Q: What does HSEsol give for a (100)-oriented InAlS$_{2}$ surface (C2) (film 10.0 angstroms in thickness)?
A: The ionization potential is 5.05 eV.

Q: What does r²SCAN give for the (001) surface of Tl2ZnF4 (I4/mmm) (6.9 Å film)?
A: The ionization potential is 6.32 eV.

Q: What does LDA give for a (100)-oriented Al$_{3}$PAs$_{2}$ surface (Cmc2$_{1}$) (film 11.9 angstroms in thickness)?
A: The ionization potential is 5.57 eV.

Task: estimate the LDA result for the (100) face of lithium zirconate (Li$_{2}$ZrO$_{3}$) (Cmmm) (film 4.2 angstroms in thickness).
Answer: ionization potential 6.08 eV

Task: estimate the HISS result for the (010) surface of In4GaPAs4 (Cm) (6.3 Å film).
Answer: ionization potential 5.61 eV

Task: estimate the r²SCAN result for a (100)-oriented GaAl$_{4}$N$_{5}$ surface (I$\bar{4}$) (film 10.4 angstroms in thickness).
Answer: ionization potential 5.89 eV

Task: estimate the r²SCAN result for a (001)-oriented Cu$_{4}$ZrS$_{4}$ surface (I$\bar{4}$2m) (film 5.3 angstroms in thickness).
Answer: ionization potential 5.38 eV

Task: estimate the HISS result for the (11-20) surface of Y2SSeH2 (P-3m1) (3.8 Å film).
Answer: ionization potential 6.69 eV